DFT results

an adsorbed Mo monomer on Ru(0001) stretched biaxially by 3% was studied in r2SCAN+rVV10, where its distance to the nearest Ru atom (at its lowest site) equals 2.34 Å, its height above the clean surface's outermost atom (at its lowest site) equals 1.62 Å, its Bader charge (at its lowest site) equals 0.50 e, its magnitude of its Hirshfeld spin moment (at its lowest site) equals 0.01 μB and its energy in the hcp hollow less that in the fcc hollow equals -0.482 eV.